{"compound": "Th3P4-type As4Pa3", "system": "P substitutional on As, 1/16 substitution", "method": "r2SCAN", "substitution energy [eV]": -0.28}